DFT results

formula & symmetry & system & method & capacity on filling it with Li [mAh/g] \\
\hline
GeO$_{8}$V$_{4}$ & F-43m, no. 216 & element: Li & derived from the filling of voids (a learned potential's choice of filling) & 65 \\